Compound & Space group & Method & ∂E$_{g}$/∂p [meV/GPa] & Calculated band-gap deformation potential dE_g/d ln V [eV] & Calculated hydrostatic deformation potential of the lowest direct gap (dE/d ln V) [eV] & Bulk modulus B [GPa] \\
\hline
Rb2Sr2(CO3)3 & I213 & DFT (r2SCAN) & 143 & -6.64 & -6.62 & 46.4 \\